Computed values

Crystal, System, Method, Remark, Result
P in place of Si at the interface of ScSi(010) on Si(001), 1.69×10¹⁴ per cm², r²SCAN, a lone dopant may differ; an idealized interface; this method failed its lab check, "energy on the substitutional site in the interior of Si relative to the main interface site 1.54 eV; ΔE (substituting for Si in Si atomic layer 7, with respect to the main interfacial site) 1.53 eV; E_rel (substitutional, Si atomic layer 3, main interface site = 0) 1.56 eV; energy on the substitutional site in the first atomic layer of Si relative to the main interface site 0.00 eV; energy to move the dopant from the main interface site to the Si site in the third atomic layer of ScSi 0.43 eV; relative energy (Si site in bulk-like ScSi vs. main interface site) 0.34 eV"
substitutional Mg on the Ga or In site at the In₀.₂₅Ga₀.₇₅As/GaAs(001) heterointerface, sheet concentration of 1.56×10¹⁴ atoms/cm², r²SCAN, -, relative energy (Ga site in bulk-like In₀.₂₅Ga₀.₇₅As vs. main interface site) -0.06 eV
In in place of Si at the interface of Y3Si5(0001) on Si(111), 1.3×10¹⁴ per cm², r²SCAN, a nearly equal site gives another shift; an idealized interface; this method failed its lab check, relative energy (Si site in bulk-like Y₃Si₅ vs. main interface site) -0.06 eV
La segregated on the Ti site at the C49-TiSi₂(131)/Si(111) contact interface, sheet concentration of 1.3×10¹⁴ atoms/cm², HSE06, an idealized interface; the same calculation in r2SCAN failed its lab check, "E(X_Ti, first atomic layer of C49-TiSi₂) − E(X, main interface site) 0.00 eV; impurity energy on the titanium sublattice deep inside C49-TiSi₂, measured from the main interface site 3.30 eV"
"Te occupying the Si site at the SiO₂/Si(001) boundary, rough model", sheet concentration of 1.69×10¹⁴ atoms/cm², r²SCAN, energies inside the oxide are probably several eV too high; a lone dopant may differ; an idealized interface; this method failed its lab check, "energy on the substitutional site in the interior of Si relative to the main interface site 1.43 eV; relative energy ΔE (Si site, Si atomic layer 6, main interface site = 0) 1.41 eV; E_rel (substitutional, Si atomic layer 3, main interface site = 0) 0.86 eV; relative energy of the impurity substituting for Si at the interface, referenced to the main interface site 0.00 eV; energy on the substitutional site in the first atomic layer of Si relative to the main interface site 2.26 eV; ΔE (substituting for Si in Si atomic layer 2, relative to the main interface site) 1.01 eV"
Sb in place of Ge or Si at the interface of Si on Si0.75Ge0.25(001), 1.66×10¹⁴ per cm², HSE06, the alloy is an ordered stand-in, "relative energy (Ge site in bulk-like Si₀.₇₅Ge₀.₂₅ vs. main interface site) 0.00 eV; energy to move the dopant from the main interface site to the Ge site in the third atomic layer of Si₀.₇₅Ge₀.₂₅ 0.00 eV; E_rel (Ge site, Si₀.₇₅Ge₀.₂₅ atomic layer 2, main interface site = 0) 0.00 eV; energy on the substitutional site in the interior of Si relative to the main interface site 0.01 eV"
Se in place of Ge or Si at the interface of Si0.5Ge0.5 on Si(111), 1.95×10¹⁴ per cm², HSE06, the alloy is an ordered stand-in, "energy on the substitutional site in the interior of Si relative to the main interface site 0.00 eV; E_rel (substitutional, Si atomic layer 3, main interface site = 0) 0.00 eV; energy on the substitutional site in the first atomic layer of Si relative to the main interface site 0.04 eV; relative energy (Ge site in bulk-like Si₀.₅Ge₀.₅ vs. main interface site) 0.00 eV"
"interfacial F interstitial, NiSi(001) on Si(001)", sheet concentration of 1.12×10¹⁴ atoms/cm², HSE06, another sort of site lies lower; a nearly equal site gives another shift; the contact is strongly strained; an idealized interface; the same calculation in r2SCAN failed its lab check, "interstitial energy in the silicon interior with respect to the main interface site 2.06 eV; energy difference, interfacial interstitial minus principal interface site -0.04 eV; ΔE (interstitial in NiSi interior minus main interface site) 3.66 eV"
oxygen on an interstitial interface site of a NiSi(212) film on Si(001), sheet concentration of 1.69×10¹⁴ atoms/cm², r²SCAN, another sort of site lies lower; the contact is strongly strained; an idealized interface; this method failed its lab check, "interstitial energy in the silicon interior with respect to the main interface site 0.80 eV; energy difference, interfacial interstitial minus principal interface site 0.00 eV; ΔE (interstitial in NiSi interior minus main interface site) 3.25 eV; relative energy (Ni site in bulk-like NiSi vs. main interface site) 2.25 eV"
aluminum occupying Ge or Si lattice sites at the interface of Si₀.₅Ge₀.₅ on (110)-oriented silicon, sheet concentration of 1.19×10¹⁴ atoms/cm², r²SCAN, the alloy is an ordered stand-in, "E_rel (Si site, Si₀.₅Ge₀.₅ atomic layer 2, main interface site = 0) 0.00 eV; E_rel (Ge site, Si₀.₅Ge₀.₅ atomic layer 2, main interface site = 0) 0.02 eV; relative energy (Ge site in bulk-like Si₀.₅Ge₀.₅ vs. main interface site) -0.02 eV; relative energy (Si site in bulk-like Si₀.₅Ge₀.₅ vs. main interface site) -0.04 eV"
As in place of Si at the interface of C54-TiSi2(010) on Si(001), 1.35×10¹⁴ per cm², r²SCAN, the contact is strongly strained; an idealized interface; this method failed its lab check, "substitutional impurity energy on the Si site in bulk C54-TiSi₂, relative to the main interface site 0.23 eV"
Sn substituting for Si at the NiSi(100)/Si(111) interface, sheet concentration of 1.3×10¹⁴ atoms/cm², HSE06, the contact is strongly strained; an idealized interface; the same calculation in r2SCAN failed its lab check, "energy on the substitutional site in the interior of Si relative to the main interface site 0.21 eV; E_rel (substitutional, Si atomic layer 3, main interface site = 0) 0.06 eV; ΔE (substituting for Si in Si atomic layer 2, relative to the main interface site) 0.00 eV; relative energy (Si site in bulk-like NiSi vs. main interface site) 0.58 eV"